In2AgTe3I(010) in Cm, film thickness 4.4 Å | DFT (r2SCAN) | electron affinity (EA) 3.68 eV
Zr3Hf2S7Se3 in Cm, free-standing 2D crystal, layer number N = 1 | rev-vdW-DF2 | electron affinity (EA) 5.42 eV
ordered AgBr0.5I0.5 in P6_3mc, free-standing 2D crystal, layer number N = 1 | DFT (LDA) (remark: doubtful) | electron affinity (EA) 4.72 eV
BaI2O6(010) in C2/c, film thickness 7.9 Å | r2SCAN+D3(BJ)-ATM | electron affinity (EA) 2.99 eV
Mg3Se2Te in Cc, (010) surface, 19.4 Å film | MGGAC | electron affinity (EA) 3.00 eV
potassium hexafluoroarsenate(010) in C2/m, film thickness 11.5 Å | DFT (r2SCAN) | electron affinity (EA) 3.30 eV
Rb2Cd2OSe2 in C2/m, (010) surface, 10.6 Å film | HISS | electron affinity (EA) 2.59 eV
Ta2VO6 in C2/m, (010) surface, 7.4 Å film | r2SCAN+rVV10 | electron affinity (EA) 2.48 eV
YFeF6 (yttrium iron fluoride) in C2/m, (100) slab, film thickness 10.5 Å | DFT-PBEsol | electron affinity (EA) 7.52 eV
marcasite-type ruthenium dinitride(001), film thickness 5.3 Å | hybrid DFT (HSE06) (remark: doubtful) | electron affinity (EA) 3.19 eV
YBiO4 (yttrium bismuth oxide) in P2/c, (001) slab, film thickness 8.2 Å | mTASK | electron affinity (EA) 5.03 eV
Cs2CaCd2S4 (cesium calcium cadmium sulfide) in C2/m, (010) slab, film thickness 8.4 Å | r2SCAN+D3(BJ) | electron affinity (EA) 2.33 eV
ZnO in Pbca, (001) surface, 8.4 Å film | HSEsol | electron affinity (EA) 4.19 eV [experimental value: ZnO (P63mc): electron affinity = 4.5 eV]
Sn3ZnO4 (tin zinc oxide) in Amm2, free-standing 2D crystal, layer number N = 1 | DFT (LDA) (remark: doubtful) | electron affinity (EA) 2.68 eV
Na2SrO2 in P-3m1, (11-20) surface, 11.2 Å film | TM | electron affinity (EA) 1.87 eV
LaNiSb in P63/mmc, (11-20) surface, 8.7 Å film | r2SCAN+rVV10 | electron affinity (EA) 3.66 eV
ordered MoSe0.5Te1.5 in P2/m, free-standing 2D crystal, layer number N = 1 | r2SCAN+rVV10 (remark: doubtful) | electron affinity (EA) 3.76 eV
TiRhAs (titanium rhodium arsenide), (110)-oriented film, thickness ≈ 8 Å, indices referred to the ordered cell, P substituted for the outermost As | DFT-PBEsol | electron affinity (EA) 3.95 eV
thallium oxychloride, I_Cl defect in a sheet, 1 out of 8 | HSEsol (remark: doubtful) | electron affinity (EA) 5.86 eV
At2Br in C2, free-standing 2D crystal, 2-layer | DFT (LDA) | electron affinity (EA) 5.47 eV
KMg2Cd2As3 (potassium magnesium cadmium arsenide) in R-3m, (11-20) slab, film thickness 11.0 Å | HISS | electron affinity (EA) 3.39 eV
Sr2ZnO2I2 in I4/mmm, sheet, 1 layer | HISS+SOC | electron affinity (EA) 2.77 eV
ordered Hg0.4Zn0.6Te(100) in I-4m2, film thickness 6.6 Å | DFT (r2SCAN) | electron affinity (EA) 3.82 eV
MoWTeS2Se, free-standing 2D crystal | DFT-PBEsol (remark: doubtful) | electron affinity (EA) 4.57 eV
Cs2ScAgF6 (cesium scandium silver fluoride) in Fm-3m, (110) slab, film thickness 12.6 Å | DFT (r2SCAN) | electron affinity (EA) 2.95 eV
SrLi2AsH(100) in Cmcm, film thickness 4.2 Å | hybrid DFT (HSE06) | electron affinity (EA) 1.82 eV
SnCl2 in C2/m, sheet, 1 layer | HSE12 | electron affinity (EA) 3.65 eV
Cd2OSe(110) in Cmc2_1, film thickness 7.2 Å | DFT-PBEsol (remark: doubtful: the cells may differ in a second way, such as a distortion that only some of them made, so their differences needn't come from the stated change) | electron affinity (EA) 4.63 eV
K6O2Se(11-20) in P-31m, film thickness 13.8 Å | DFT (r2SCAN) | electron affinity (EA) 0.94 eV
Co2Ge3O8 in C2/m, (100) surface, 9.5 Å film | HISS | electron affinity (EA) 1.90 eV
ScZrTaO6 (scandium zirconium tantalum oxide) in P4_2nm, (100) slab, film thickness 9.6 Å | WC | electron affinity (EA) 3.96 eV
In3BiSb2Te9 in Cm, free-standing 2D crystal, 2-layer | HSE12s (remark: doubtful) | electron affinity (EA) 4.97 eV